DFT results

We ran r2SCAN+rVV10 on a single Cr adatom on free-standing monolayer h-BN containing a B monovacancy with its 3 edge atoms substituted by O (at the relaxed adatom position) and found that its Bader charge of Cr is 0.14 e, its Hirshfeld moment of Cr is 5.51 μB, its net spin moment is 6 μB and its shortest Cr-O distance is 2.44 Å. When one Cr atom on free-standing monolayer 1H-MoS2 with O in place of one S of the upper face (where it lands from above) is calculated with r2SCAN+rVV10, the Bader charge of Cr is 0.81 e, the Hirshfeld moment of Cr is 4.59 μB, the net spin moment is 6 μB, the shortest Cr-O distance is 2.07 Å, the shortest Cr-S distance is 2.48 Å and the shortest Cr-Mo distance is 2.92 Å.